Computed values

With r²SCAN, we obtain for an isolated Sr impurity in eta′-Cu$_{6}$Sn$_{5}$ (remark: it replaces Sn; with a chemical potential of 0.0 eV for the replaced atom) an E$_{sol}$ relative to the pure solute element of -0.27 eV.
With r²SCAN, we obtain for a dilute Si solute in rock-salt MnN [Fm-3m] (remark: it replaces Mn; with a chemical potential of -0.57 eV for the replaced atom) an E$_{sol}$ relative to the pure solute element of -0.66 eV.
With r²SCAN, we obtain for an isolated Sb impurity in NiGe$_{2}$ [Cmce, no. 64] (remark: it replaces Ge; with a chemical potential of 0.0 eV for the replaced atom) an E$_{sol}$ relative to the pure solute element of 0.51 eV.
With r²SCAN, we obtain for an isolated Zn impurity in W [Pm$\bar{3}$n, no. 223] (remark: it replaces W) an E$_{sol}$ relative to the pure solute element of 0.98 eV, a misfit volume ΔV of -3.4 Å³ per solute atom and a strongest solute–vacancy binding energy among neighboring sites of 0.21 eV.